Calculations on a V atom (in C4H13N2OV; bonded to 2 N and O, and to O of the surface) of the adsorbed product of the step O-V(NMe2)3* + H2O → O-V(NMe2)2(OH)* + HNMe2 (earlier: V(NMe2)4 binds at O-H and loses NMe2 as HNMe2) on α-cristobalite SiO<sub>2</sub>(101) slab with single (Q3) silanols at a coverage of 4.9 nm⁻² (surface concentration Γ = 0.61 nm⁻²) with HSE06 ΔSCF on r²SCAN+rVV10 geometries (remark: its lab check passed, but had no case like this; its calibration, in a metal, may not carry over; the product may have lower forms; less sure, as electrons probably drifted into a level that the hole pulls down; about the mean of a spin-split line; less sure for a transition metal in a compound) yield a V 2p3/2 core-level binding energy (CLBE, from the surface's pre-adsorption vacuum level, aligned to one measured peak) of 520.37 eV.